DFT results

When an O atom (bonded to 3 In and 1 Ga; 2.85 Å from the defect) at an O vacancy holding two H (charge 0; as two H on metals; the missing O was bonded to 2 Ga and 1 Zn; nearest metals Ga at 1.9 Å, Zn at 2.1 Å, Ga at 2.2 Å, In at 3.4 Å and Ga at 3.7 Å) in amorphous InGaZnO4 with a low mass density of 5.24 g cm⁻³ is calculated with r2SCAN meta-GGA (remark: such values missed their lab check; a learned potential made the glass; the sign means little, as η is near 1), the ¹⁷O C_Q is -1.95 MHz and the electric field gradient asymmetry parameter is 0.94.